DFT results

r²SCAN run on monoclinic As3Mo4P (space group Pm, no. 6), neutral point defect As_i, 32-atom supercell finished: maximum change in position of a host atom = 1.874 angstrom
r²SCAN run on Ba2SrPd9 (space group C2/m), neutral Sr interstitial, 36-atom cell finished: maximum change in position of a host atom = 1.356 angstrom
r²SCAN run on Ti6Al2P (space group P-62m), neutral Ti vacancy (14-fold site), 54-atom cell finished: maximum change in position of a host atom = 0.131 angstrom
r²SCAN run on tetragonal Al3BaZn (space group I4mm, no. 107), neutral point defect Al_i, 45-atom supercell finished: maximum change in position of a host atom = 1.988 angstrom
r²SCAN run on monoclinic AgF5Fr (space group C2/m, no. 12), neutral point defect Cu_i, 28-atom supercell finished: maximum change in position of a host atom = 0.773 angstrom
r²SCAN run on elpasolite Cs2NaLaCl6 (space group Fm-3m), neutral Cl interstitial, 30-atom cell (remark: doubtful: the cell's symmetry or starting geometry may have kept it from a lower structure) finished: maximum change in position of a host atom = 0.519 angstrom
r²SCAN run on YIrAsO (space group P4/nmm), neutral N interstitial, 32-atom cell finished: maximum change in position of a host atom = 0.431 angstrom
r²SCAN+rVV10 run on YGaI4 (space group C2/m), neutral O interstitial, 36-atom cell finished: maximum change in position of a host atom = 2.310 angstrom